{"compound": "a-InGaZnO₄ at a low density of 4.75 g/cm³", "system": "O atom (neighbours Ga at 1.81 Å (which has 4 O), In at 2.04 Å (4 O), Zn at 2.40 Å (5 O); 3.43 Å from the defect) at an O vacancy (charge 0; the missing O was bonded to 1 In and 2 Zn; nearest metals In at 2.0 Å, Zn at 2.2 Å, Zn at 2.6 Å, Ga at 3.1 Å and Ga at 3.3 Å)", "method": "LAK on r2SCAN geometries", "remark": "such values missed their lab check; a learned potential made the glass; includes a lasting rearrangement of the glass", "¹⁷O quadrupole coupling C_Q (eQV_zz/h) [MHz]": 4.28, "asymmetry parameter η of the electric field gradient tensor": 0.88}